Simulation summary

InGa3Sb4 (I-42m, #121), I-42m order; PET-OMat-S (machine-learned potential); longitudinal sound speed in the polycrystalline material: 3.719 km/s; polycrystalline transverse sound velocity: 2.127 km/s; θD from elastic constants: 222.7 K
alpha′-Ag3In (Pm-3m, #221); GGA-PBE; longitudinal sound speed in the polycrystalline material: 3.338 km/s; polycrystalline transverse sound velocity: 1.466 km/s; θD from elastic constants: 184.7 K
C (Fd-3m); rev-vdW-DF2; longitudinal sound speed in the polycrystalline material: 17.92 km/s; polycrystalline transverse sound velocity: 12.14 km/s; θD from elastic constants: 2209 K; vs expt.: longitudinal speed of sound = 18.21 km/s (diamond, derived from measured elastic constants), transverse speed of sound = 12.8 km/s (diamond), Debye temperature = 1860 K (diamond, approximate value)
KRbInLiCl6 (F-43m, #216); PET-OMat-S (machine-learned potential); longitudinal sound speed in the polycrystalline material: 3.582 km/s; polycrystalline transverse sound velocity: 1.954 km/s; θD from elastic constants: 216.0 K
rock-salt ScN; GGA-PBE; longitudinal sound speed in the polycrystalline material: 9.772 km/s; polycrystalline transverse sound velocity: 6.041 km/s; θD from elastic constants: 878.1 K; vs expt.: Debye temperature = 721 K
MgBa2TeO6 (Fm-3m); MACE-MPA-0 (machine-learned potential); longitudinal sound speed in the polycrystalline material: 5.511 km/s; polycrystalline transverse sound velocity: 3.183 km/s; θD from elastic constants: 436.2 K
L12 Au3Ag; PET-OMat-S (machine-learned potential); longitudinal sound speed in the polycrystalline material: 2.998 km/s; polycrystalline transverse sound velocity: 1.040 km/s; θD from elastic constants: 134.6 K
In3Al2As5 (Imm2); GGA-PBEsol; longitudinal sound speed in the polycrystalline material: 4.568 km/s; polycrystalline transverse sound velocity: 2.509 km/s; θD from elastic constants: 281.7 K
L12 ScPt3; MACE-MPA-0 (machine-learned potential); longitudinal sound speed in the polycrystalline material: 4.348 km/s; polycrystalline transverse sound velocity: 2.277 km/s; θD from elastic constants: 299.3 K
TaO2 (Pa-3, #205), on the lattice of RuO2; MACE-MPA-0 (machine-learned potential); longitudinal sound speed in the polycrystalline material: 6.439 km/s; polycrystalline transverse sound velocity: 1.971 km/s; θD from elastic constants: 310.0 K
AlGa2PAs2 (Imm2, #44); GGA-PBEsol; longitudinal sound speed in the polycrystalline material: 5.543 km/s; polycrystalline transverse sound velocity: 3.185 km/s; θD from elastic constants: 376.5 K
NiLiF3 (Pm-3m, #221); GGA-PBEsol (remark: doubtful); longitudinal sound speed in the polycrystalline material: 6.099 km/s; polycrystalline transverse sound velocity: 2.694 km/s; θD from elastic constants: 401.5 K